Calculated properties

We ran r2SCAN on Mg impurity at the Σ9 (221)[1-10] symmetric tilt grain boundary in face-centered cubic Rh (one impurity atom per 0.87 nm²) (remark: not checked against measurements; the host has moments that may be an artifact) and found that its free-surface segregation energy, ΔE_seg^FS, relative to substitutional solute in bulk Rh, for the lowest-energy site on either fracture surface (negative = segregation favored) is -0.98 eV.